Computed values

According to r2SCAN+D3(BJ)-ATM, Se<sub>P</sub> (next to 3 Ga and 1 In) in As5 Ga4 In4 P3 (P3m1) (substitution level 1/9) has a substitution energy E<sub>sub</sub> of 0.19 eV.

According to r2SCAN+D3(BJ), Al<sub>Ga</sub> in MAX-phase niobium gallium carbide (substitution level 1/8) has a substitution energy E<sub>sub</sub> of 0.12 eV.

According to r2SCAN+D3(BJ), P<sub>N</sub> (next to 3 Ga and 3 In) in Ga1 In2 N6 Sc3 (P-3m1) (substitution level 1/18) has a substitution energy E<sub>sub</sub> of 1.25 eV.

At the optB88-vdW level, Na substituting for Zr in ZrPd3Ge2 (Pmc21) (1 in 4) (remark: doubtful: it includes the strain energy of another functional's geometry) shows a substitution energy E<sub>sub</sub> of 1.23 eV.

According to LDA, C substituting for N (next to 6 Sc) in ZrSc3N4 (Pm-3m) (1 in 16) (remark: doubtful: it includes the strain energy of another functional's geometry) has a substitution energy E<sub>sub</sub> of 4.02 eV.

At the r2SCAN+rVV10 level, Pb<sub>Sn</sub> in Se4 Sn1 Zn2 (I-4) (substitution level 1/5) shows a substitution energy E<sub>sub</sub> of 0.84 eV.

According to r2SCAN, Ni<sub>Zn</sub> (4-fold site) in Al4 In1 Sr2 Zn3 (C222) (substitution level 1/9) has a substitution energy E<sub>sub</sub> of 0.06 eV.

At the r2SCAN+D3(BJ) level, As<sub>S</sub> (2-fold site) in sodium metathioborate (NaBS<sub>2</sub>) (R-3c) (substitution level 1/24) shows a substitution energy E<sub>sub</sub> of 2.82 eV.

At the MS0 level, Se<sub>P</sub> in Br1 I2 P1 Zn3 (Pm) (substitution level 1/4) (remark: doubtful: it includes the strain energy of another functional's geometry) shows a substitution energy E<sub>sub</sub> of 0.79 eV.

According to HSE06, Y substituting for La in LaPd7 (Fm-3m) (1 in 4) has a substitution energy E<sub>sub</sub> of -0.16 eV.

At the optB88-vdW level, Au<sub>Pt</sub> in Ca2 Pt3 Sn1 (R-3m) (substitution level 1/12) (remark: doubtful: it includes the strain energy of another functional's geometry) shows a substitution energy E<sub>sub</sub> of 0.65 eV.

At the PET-OMAD-S (machine-learned potential) level, V substituting for Au in beta-Ti3Au (Pm-3n) (1 in 8) shows a substitution energy E<sub>sub</sub> of 1.86 eV.